Computed values

* 3R-molybdenum diselenide (space group R3m, no. 160), nanosheet, 4-layer-thick film: rev-vdW-DF2 electron band mass 0.64 m0
* GaAl2In3Se6 (space group Cm, no. 8): LDA (remark: doubtful) electron band mass 0.26 m0